| Compound | System | Method | Remark | Result |
|---|---|---|---|---|
| reaction Zr(N(CH3)2)(Cp)* → Zr(N(CH3)2)* + (Cp)* on Al-terminated D023-ZrAl3(110) | - | harmonic transition-state theory on RPBE//rev-vdW-DF2 | - | log10 of the forward rate constant in s⁻¹ at 200 °C -4.2; log10 of the forward rate constant in s⁻¹ at 300 °C -0.9; log10 of the forward rate constant in s⁻¹ at 400 °C 1.4; log10 of the backward rate constant in site⁻¹ s⁻¹ at 300 °C and unit coverages 7.4 |
| F-43m InP host with thallium incorporated at 3.12% of the indium lattice positions (6.1×10²⁰ cm⁻³) | neutral dopants periodically arranged on sites of -43m symmetry, undoped lattice constants from r2SCAN+rVV10 | r²SCAN | not checked against measurements | average Tl nearest-neighbor distance 2.592 Å; off-centre displacement of thallium 0.00 Å; mean radius R1 of the replaced atom's first coordination shell in the dopant-free host 2.549 Å |
| a-Si3N4 with 4.3 NH2/nm² and 4.3 NH/nm² | etch step (*N)Si(OH)3 + H2O(g) → *NH + Si(OH)4(g) (H2O breaking the last Si-N back bond; once the site has reacted with 2 H2O), reacting Si initially has nearest neighbors O at 1.63, 1.64 and 1.64 Å and N at 1.71 Å and loses its bond to the one at 1.71 Å, 1.16 nm² cell | r2SCAN+rVV10 | its edge-sharing tetrahedra may be unusually reactive; one patch of a glass that a learned potential made; one site of one small amorphous model; the surface is metastable, as it has a lower form | highest occupied orbital energy ε_HOMO of the slab relative to E_vac (post-step, any volatile product removed) -4.64 eV; lowest unoccupied energy level of the slab relative to vacuum after the reaction step and removal of any gaseous product -0.82 eV; outward dipole difference per cell, μ_final − μ_initial, between the surfaces after and before the step, with any gaseous product desorbed 0.27 e Å |
| the aqueous cleavage of the B-N bond of B(OH)2-NHBH2 (a cluster model of boron nitride) by water | 3 further explicit waters, in pure water, associative path | ωB97M-V/C-PCM//B3LYP-D4 | this method missed its lab check; the change with temperature is unreliable; a lower path may exist | log10 of the per-bond transition state theory rate in s⁻¹ at 80 °C in pure H2O -5.5; log10 of the per-bond transition state theory rate in s⁻¹ at 160 °C in pure H2O -3.6 |
| gaseous CNMe | name: methyl isocyanide | binary-encounter-Bethe (BEB) theory on G0W0 levels//ωB97X-D3(BJ) | this method missed its lab check | peak electron-impact total ionization cross section (TICS) 6.25 Å² |
| gaseous RhBr(CO) | name: bromo(carbonyl)rhodium | G0W0@ωB97X-D3(BJ)//ωB97X-D3(BJ) | not checked against measurements | electron binding energy of occupied level 1, numbered downward from the highest with degenerate levels taken together 9.3 eV; electron binding energy of occupied level 2, numbered downward from the highest with degenerate levels taken together 9.4 eV; electron binding energy of occupied level 3, numbered downward from the highest with degenerate levels taken together 10.1 eV; electron binding energy of occupied level 4, numbered downward from the highest with degenerate levels taken together 10.6 eV; electron binding energy of occupied level 5, numbered downward from the highest with degenerate levels taken together 10.9 eV; electron binding energy of occupied level 6, numbered downward from the highest with degenerate levels taken together 11.3 eV |
| rhombohedral molybdenum disulfide | Ce dopant on a Mo site | DD-RSH-CAM | less sure for a partly filled d or f shell; not checked against measurements | trap level Et − Ev (-/2-) 0.33 eV; trap depth Ec − Et (-/2-) 1.00 eV |
| clean Mo(110) | band of the up-and-down vibration of H bonded to three Mo (mixed with the in-plane vibration of H bonded to three Mo; one mode per cell) at the reacting site after the step AlHMe2 → AlMe2* + H*, in-plane cell area of 1.1 nm² | rev-vdW-DF2 | not checked against measurements; the product may have lower forms | out-of-plane IR intensity per cell 0.2 km/mol |
| the reaction MoO2Cl2* → MoO2Cl* + Cl* on Si-terminated tetragonal MoSi2(112) precovered with 8.1 Cl per nm² | 1.24 nm² cell | RPBE//rev-vdW-DF2 | the layer has a lower arrangement that the search missed; the surface itself rearranges; the layer rearranges into a higher form than its reference, and a lower one may exist; may include a further rebuilding of the surface; any barrier to entering the layer is left out; no saddle was found on the path | energy of the highest point on the proposed path relative to the gas-phase reactant 2.21 eV |
| 3C-silicon carbide | Pt dopant on a Si site, 3C polytype, charge 0, spin 1, about Cs symmetry, nucleus: Si with 4 C at 1.84 to 1.88 Å, 3.13 Å from the atom with the most spin | HSE | the ground state is unsure | atomic spin population (Voronoi partitioning) 0.025 electrons; s contribution to the site's PAW-sphere spin magnetisation -0.001 electrons; p contribution to the site's PAW-sphere spin magnetisation -0.002 electrons; Nd↑ − Nd↓ in the atom's PAW sphere 0.011 electrons |
| regular C-C bond near the interface of SiO2 with the (0001) and (000-1) faces of 4H-SiC (model 4) | 1.1 Å into the 4H-SiC from interface 1, the Si face, (0001), of 4H-SiC against SiO2, total charge 0, reaction: C-C + H2O → C-OH + H-C | r2SCAN + transition-state theory with a kT/h prefactor | one path at one site in one model; not checked against measurements | log10 of the ZPE-corrected forward rate constant in s⁻¹ at 125 °C -27.0; log10 of the ZPE-corrected forward rate constant in s⁻¹ at 400 °C -10.5; log10 of the ZPE-corrected reverse rate constant in s⁻¹ at 125 °C -11.9; log10 of the ZPE-corrected reverse rate constant in s⁻¹ at 400 °C -1.5 |
| a free-standing (110) film of 4 cation layers cut from non-polar orthorhombic (Pbcn) Hf0.5Zr0.5O2 | indexed on a 5.0 × 5.7 × 5.2 Å cell, Hf and Zr in alternate planes, with 2 H2O taken up on each face per 39 Å² cell | r2SCAN+rVV10 | not checked against measurements | average bond length in cation layer 1 from the surface (averaged over both surfaces) 2.086 Å; average bond length in cation layer 2 from the surface (averaged over both surfaces) 2.090 Å |